Q: What does r2SCAN give for Ni2AgAl3 (space group P3m1)?
A: The lattice parameter a is 2.778 Å and the c is 12.39 Å.

Q: What does PBEsol give for Pb substituting for In in AgIn2SbTe2 (space group Cm) (1 in 12)?
A: The energy of substitution is 0.67 eV.

Task: estimate the r²SCAN+rVV10 result for a neutral hydrogen interstitial in monoclinic Ga$_5$AlN$_3$P$_3$ (space group Cm) (pure-element reservoirs, 36-atom supercell).
Answer: defect formation enthalpy ΔH$_f$ 1.82 eV

Task: estimate the HISS result for the (110) surface of tetragonal B$_4$CO$_4$ (space group I-4) (4.0 Å thick film).
Answer: VBM depth below vacuum 9.19 eV

Q: What does BEEF-vdW give for orthorhombic ordered Mg$_3$PdAl$_{0.5}$Ga$_{0.5}$ (space group Pmm2) (remark: doubtful: it relaxed to a cell whose proportions differ from the given one's by over 8%)?
A: The enthalpy of formation is -0.34 eV/atom.

Task: estimate the Hartree-Fock result for cadmium incorporated on the silver sublattice in cubic Ag$_3$NbS$_4$ (space group P-43m) (on 1 of 12 sublattice sites) (remark: doubtful).
Answer: calculated widest DOS gap near the Fermi level E$_F$ 7.550 eV

Q: What does EAM (force field) give for tetragonal TaNi$_5$PdAl (space group P4/mmm)?
A: The alloy formation enthalpy from the P4/mmm parent compounds TaPd$_6$Al and TaNi$_6$Al is 77.27 meV atom⁻¹.

Q: What does PBEsol give for Na2SnI2Cl2 (space group Cmmm)?
A: The electron effective mass m* is 0.47 mₑ.